* Zr$_{2}$ZnAl, (010)-oriented slab, about 8 Å thick (on the ordered crystal's own axes), with Ga for the outermost Al: optPBE-vdW density of electronic states g(E) within roughly 0.2 eV on either side of the Fermi level 1.298 states/eV per atom
* orthorhombic ScPdIn$_{2}$ (Cmcm), (001) surface plane, 7.3 Å film: HSE density of electronic states g(E) within roughly 0.2 eV on either side of the Fermi level 0.463 states/eV per atom
* NbV5 (P-3m1), (10-10) surface, 7.4 Å film: SOGGA density of electronic states g(E) within roughly 0.2 eV on either side of the Fermi level 1.623 states/eV per atom
* tetragonal Hf$_{2}$Co$_{2}$Au (P4/mbm), (100) surface plane, 6.9 Å film: r²SCAN (remark: doubtful) density of electronic states g(E) within roughly 0.2 eV on either side of the Fermi level 0.841 states/eV per atom
* tetragonal TiRhCu$_{2}$ (I4/mmm), (100) surface plane, 5.3 Å film: rVV10 density of electronic states g(E) within roughly 0.2 eV on either side of the Fermi level 0.791 states/eV per atom
* Rb2TcCl2I4 (C2/m): r2SCAN+SOC density of electronic states g(E) within roughly 0.2 eV on either side of the Fermi level 1.178 states/eV per atom
* orthorhombic YGe$_{3}$ (Cmcm), (110) surface plane, 3.9 Å film: HISS density of electronic states g(E) within roughly 0.2 eV on either side of the Fermi level 0.396 states/eV per atom
* tetragonal LaRuIrB$_{2}$ (I$\bar{4}$m2), (100) surface plane, 5.9 Å film: SG4 (remark: doubtful) density of electronic states g(E) within roughly 0.2 eV on either side of the Fermi level 0.611 states/eV per atom
* TiAuAl, (11-20) film, about 11 Å thick: v2-sregTM density of electronic states g(E) within roughly 0.2 eV on either side of the Fermi level 1.036 states/eV per atom
* YPt$_{2}$In, (010)-oriented slab, about 9 Å thick (on the ordered crystal's own axes): LDA density of electronic states g(E) within roughly 0.2 eV on either side of the Fermi level 0.459 states/eV per atom
* monoclinic CuInGa$_{3}$ (P2$_{1}$/m): HSE density of electronic states g(E) within roughly 0.2 eV on either side of the Fermi level 0.284 states/eV per atom
* MgZnIn, (11$\bar{2}$0)-oriented slab, about 9 Å thick, with Tl for the outermost In: optB86b-vdW density of electronic states g(E) within roughly 0.2 eV on either side of the Fermi level 0.395 states/eV per atom